Calculated properties

## SnCa₂Cl₆ (space group R-3)
r²SCAN+rVV10 results
density: 2.69 g cm⁻³
ΔE vs. competing phases: 50 meV atom⁻¹
E_coh: 3.98 eV/atom

## platinum(IV) sulfide (PtS₂) (space group C2/m)
r²SCAN+D4 results
density: 7.55 g cm⁻³
ΔE vs. competing phases: 114 meV atom⁻¹
electronic density of states at the Fermi level N(EF): 0.01 per eV per atom
experiment: PtS2 (hexagonal, P-3m1): density 7.66 g/cm³ (powder)